amorphous InGaZnO4 with 6.9 OH per nm², C atom (bonded to 2 H, C and Ga; one of 3 alike) of intact adsorbed GaEt3, coverage 0.86 per nm² / PBEsol ΔSCF on r2SCAN+rVV10 geometries (remark: its lab check passed, but had no case like this; one small patch, and a learned potential made the glass; the surface is metastable, as it has a lower form) / C 1s XPS peak position on a binding-energy scale zeroed at the adsorbate-free surface's vacuum level and calibrated with one measured line: 288.21 eV